Calculated properties

Hg(SCN)2 [C2/m]; r²SCAN; electronic permittivity by r2SCAN 3.59
TlLaCdSe₃ [No. 63]; r²SCAN; volume 30.8 Å³/atom